Computed values

| Crystal | Symmetry | Functional | Remark | net spin moment [μ_B/atom] |
|---|---|---|---|---|
| stannite CuZn2GaS4 | - | r2SCAN | - | 0.00 |
| ScHfTi2N4 | P4/mmm | r2SCAN | - | 0.00 |
| Ti2CuSb3 | P-4m2 | r2SCAN | the magnetic order is undecided | 0.08 |
| Sc3IF8 | Amm2 | r2SCAN | - | 0.00 |
| LaRh2Ge7 | Cmcm | r2SCAN | - | 0.00 |
| TaPt5Si | P4/mmm | r2SCAN | - | 0.00 |
| NaCuH3 | I4/mcm | r2SCAN | - | 0.00 |
| niobium pyrophosphate | P-1 | r2SCAN | the magnetic order is undecided | 0.10 |
| Cu3Ga3Te2I8 | C222 | HSE06+D3 | - | 0.00 |
| ScCu4Zn | F-43m | PBE | - | 0.00 |
| BaTl3 | P63/mmc | r2SCAN | - | 0.00 |
| La2Rh5B4 | Fmmm | r2SCAN | - | 0.00 |
| LiSiS | P-3m1 | r2SCAN+rVV10 | - | 0.00 |
| ScNiGe | Pnma | r2SCAN+rVV10 | - | 0.00 |
| PbBrCl | R-3m | r2SCAN | - | 0.00 |
| Li2MgZrO4 | I-4m2 | r2SCAN | - | 0.00 |
| CaPtAs | I4_1md | r2SCAN | - | 0.00 |
| LiMnB4 | Immm | r2SCAN | - | 0.00 |
| La4O5Te | I-4m2 | HSE06 | - | 0.00 |
| BaMg4Si3 | P4/mmm | r2SCAN | - | 0.00 |
| La2AcTaO7 | Cmcm | r2SCAN | - | 0.00 |
| CsScSn | P6_3/mmc | r2SCAN | - | 0.00 |
| Li2TiSnS4 | Cm | r2SCAN | - | 0.00 |
| Ga2Te2Se | Cc | r2SCAN+rVV10 | - | 0.00 |
| K3Cu3N2 | R-3m | r2SCAN+rVV10 | - | 0.00 |
| cesium niobate | Amm2 | r2SCAN+rVV10 | - | 0.00 |
| GaThN | Cmcm | r2SCAN+rVV10 | - | 0.00 |
| MnGeS2 | P4/mmm | r2SCAN+rVV10 | - | 0.00 |
| cubic perovskite CaMoO3 | - | r2SCAN | - | 0.00 |
| TiGe2TeF6 | P1 | r2SCAN+rVV10 | - | 0.00 |
| InAlTeO6 | P312 | r2SCAN | - | 0.00 |
| LaEu3Pd4 | Im-3m | r2SCAN | - | 2.64 |